Calculated properties

crystal  system  method  shortest Mn-Cu distance from the solute [Å]  net Bader charge of the Mn solute [e]  local magnetic moment of the Mn solute from Hirshfeld analysis [μ_B]  V<sub>Voronoi</sub> of the Mn solute [Å^3]
Mn-doped Σ5 (001) twist grain boundary in fcc Cu  most stable site, one solute atom per 0.64 nm²  r²SCAN  2.64  0.75  4.08  13.5